DFT results

Q: What does DFT-r2SCAN give for a dilute Bi solute in Zr8N5 (space group P-4m2, No. 115)?
A: The Bi solution enthalpy is 3.10 eV, the solution enthalpy ΔH_sol of Bi at the solid solubility limit is 3.89 eV and the relaxation volume of the Bi solute is 7.2 Å^3.

Q: What does DFT-r2SCAN give for a dilute Bi solute in HfTiC (space group C2/m)?
A: The Bi solution enthalpy is 3.76 eV, the solution enthalpy ΔH_sol of Bi at the solid solubility limit is 4.51 eV and the relaxation volume of the Bi solute is 8.2 Å^3.